Computed values

Compound	Case	Theory	Remark	Net Ir growth per cycle (400 °C) [atoms/nm²]
Ir(cod)Cp/purge/H₂/purge cycle for thermal ALD of Ir on Ir(211)	doses: 10 Pa for 2 s then 100 Pa for 10 s, with 5 s purges, cod: 1,5-cyclooctadiene	a mean-field microkinetic model on optB88-vdW//rev-vdW-DF2 (worse than guessing on published processes)	this model missed its lab check; every site acts as a step edge in the model; the precursor already loosens a ligand as it lands; the model has no sink for the precursor's carbon, so any that stays limits growth; self-limited growth	1.6